Calculated properties

hexagonal GaHgBa [P63/mmc, hexagonal]; r²SCAN+rVV10; density 7.51 g/cm³; energy above competing phases 73 meV/atom; cohesive energy 2.52 eV/atom; states at Fermi level 0.52 per eV per atom
orthorhombic MnKHO [Cmce, orthorhombic]; r²SCAN+rVV10; density 2.98 g/cm³; energy above competing phases -12 meV/atom; cohesive energy 3.53 eV/atom
trigonal SnBi4Te4 [P-3m1, trigonal]; HSE06; density 7.78 g/cm³; energy above competing phases 7 meV/atom; vs experiment: SnBi4Te4 (trigonal): density 8.055 g/cm³ (calculated from X-ray lattice parameters)
RbAlSi3O8 [Cc]; r2SCAN; density 2.50 g/cm³; energy above competing phases 27 meV/atom; cohesive energy 6.18 eV/atom; vs experiment: RbAlSi3O8 (Rb-feldspar, C2/m): density 2.93 g/cm³ (from X-ray cell)
trigonal La2GeI2 [P-3m1, trigonal]; r²SCAN+rVV10; density 5.33 g/cm³; energy above competing phases -14 meV/atom; cohesive energy 4.57 eV/atom
monoclinic cesium nitrite [P21, monoclinic]; r²SCAN+rVV10; density 3.83 g/cm³; energy above competing phases 3 meV/atom; cohesive energy 3.87 eV/atom; vs experiment: CsNO2 (cubic, Pm-3m): density 3.5 g/cm³
rhombohedral SrBaF4 [R-3m, rhombohedral]; vdW-DF3-opt2; density 4.65 g/cm³; energy above competing phases 15 meV/atom
Na3Mn2SbO6 [C2/m]; r²SCAN+U; density 4.68 g/cm³; energy above competing phases -34 meV/atom
α-cobalt orthosilicate; r²SCAN+U; density 4.71 g/cm³; energy above competing phases -20 meV/atom; vs experiment: density 4.68 g/cm³
PbAl2O4 [P63]; PBE; density 4.94 g/cm³; energy above competing phases 27 meV/atom; cohesive energy 5.63 eV/atom; vs experiment: PbAl2O4 (P21): density 5640 kg/m³
Ga2O3 [Pnma]; r²SCAN+U; density 6.51 g/cm³; vs experiment: Ga2O3 (alpha, R-3c): density 6.44 g/cm³
trigonal Bi2Ge2TeSe4 [P-3m1, trigonal]; r²SCAN+D4; density 6.86 g/cm³; energy above competing phases 50 meV/atom
tetragonal MoCsF3 [I4/mcm, tetragonal]; r²SCAN+U; density 4.79 g/cm³; energy above competing phases 195 meV/atom
CrVO2F [Cc]; r²SCAN+rVV10; density 4.86 g/cm³; energy above competing phases 172 meV/atom; cohesive energy 5.51 eV/atom
orthorhombic HfCuRbTe3 [Cmcm, orthorhombic]; r²SCAN+rVV10; density 6.57 g/cm³; cohesive energy 4.10 eV/atom; states at Fermi level 0.027 per eV per atom
CsTl2O2F3 [R-3m]; r²SCAN+rVV10; density 6.85 g/cm³; energy above competing phases 199 meV/atom; cohesive energy 3.38 eV/atom
HoOsB2 [Pnma]; PBE; density 12.61 g/cm³; energy above competing phases -2 meV/atom; states at Fermi level 0.42 per eV per atom
cubic potassium cobalt fluoride; r²SCAN+U; density 3.83 g/cm³; energy above competing phases -28 meV/atom; vs experiment: density 3.821 g/cm³ (cubic perovskite, 298 K, X-ray density)
scheelite thorium germanate; PBEsol; density 8.09 g/cm³; vs experiment: density 7.98 g/cm³ (scheelite (α), directly measured density)
rhombohedral HoLi3O3 [R-3c, rhombohedral]; r2SCAN; density 5.43 g/cm³
monoclinic VCrF4 [C2/m, monoclinic]; r2SCAN; density 3.92 g/cm³; energy above competing phases 41 meV/atom; cohesive energy 4.81 eV/atom
LaCrS3 [Pnma]; r2SCAN; density 4.64 g/cm³; cohesive energy 5.03 eV/atom; vs experiment: LaCrS3 (monoclinic, P21/c): density 4.22 g/cm³ (single crystal, X-ray density)
hexagonal Be3Rh [P63/mmc, hexagonal], no spin; r2SCAN; density 5.78 g/cm³; cohesive energy 4.67 eV/atom; states at Fermi level 0.27 per eV per atom
orthorhombic SbCl2F [Ama2, orthorhombic]; r²SCAN+D4; density 3.36 g/cm³; energy above competing phases 26 meV/atom
hexagonal CrRbI3 [P63/mmc, hexagonal]; PBE; density 4.37 g/cm³; energy above competing phases 77 meV/atom; cohesive energy 2.53 eV/atom; states at Fermi level 0.53 per eV per atom
Sr3Pt2Sn3 [P-62m]; r2SCAN; density 7.00 g/cm³; cohesive energy 4.07 eV/atom; states at Fermi level 0.596 per eV per atom
quadruple perovskite Mn4Cu3CaO12; r²SCAN+U; density 5.72 g/cm³; energy above competing phases -2 meV/atom
monoclinic RuFeO4 [P21/c, monoclinic]; r²SCAN+U; density 5.81 g/cm³; energy above competing phases -12 meV/atom
vacancy-ordered double perovskite cesium hexabromopalladate(IV); rev-vdW-DF2; density 4.77 g/cm³
tetragonal OsTlO4 [I41/a, tetragonal]; r2SCAN; density 7.03 g/cm³; cohesive energy 4.62 eV/atom; states at Fermi level 0.07 per eV per atom
orthorhombic potassium hexafluoroantimonate [Cmcm, orthorhombic]; PBE; density 2.08 g/cm³; energy above competing phases 13 meV/atom; cohesive energy 3.85 eV/atom; vs experiment: KSbF6 (cubic, Ia-3): density 3.457 g/cm³
tetragonal lithium monosilicide [I41/a, tetragonal]; PBE; density 1.86 g/cm³; energy above competing phases -10 meV/atom; cohesive energy 3.29 eV/atom; states at Fermi level 0.03 per eV per atom; vs experiment: density 1.852 g/cm³